* TaNiGa in P-62m: DFT-r2SCAN a 6.294 Å, c 3.690 Å, ρ_calc 12.18 g/cc, avg. NN distance rNN 2.466 Å, minimum first-shell coordination distance d_min of Ga 2.388 Å, maximum distance from Ga to its first-shell neighbors 2.440 Å